Computed values

According to RPBE//r2SCAN+rVV10, the reaction GeH2(g) → GeH2* (addition to dangling bonds; the Ge atom bridges the two sites) at the two atoms of one dimer (bare Ge and bare Ge) on clean Si(001) 2×1 (A = 2.36 nm² per surface cell) (remark: not checked against measurements) has a reaction energy (from the separated reactants to the product) of -1.73 eV.